DFT results

crystal, system, method, remark, IR band intensity per simulation cell (electric field along the surface normal) [km/mol]
α-cristobalite SiO2(101) with a single-silanol density of 4.9 nm⁻², "band of the O-H stretch of OH bonded to Si (one mode per cell) at the reacting site before the step O-MoOCl3* + NH3 → O-MoOCl2(NH2)* + HCl (earlier: MoOCl4 binds at O-H and loses Cl as HCl), 1.6 nm² cell", rev-vdW-DF2, not checked against measurements, 9.0